| Formula | Space group | Functional | G-modulus [GPa] | E [GPa] |
|---|---|---|---|---|
| orthorhombic MoAlP | Fdd2 | r2SCAN meta-GGA | 94 | 242 |
| orthorhombic NaMgBr₂Cl | Pnma | r2SCAN meta-GGA | 16 | 42 |
| triclinic Na₇Ge₃Se₇ | P1̄ | r2SCAN+rVV10 | 10 | 28 |
| tetragonal Sr₄Ga₈Ge₁₅ | I4̄2m | r2SCAN+rVV10 | 43 | 106 |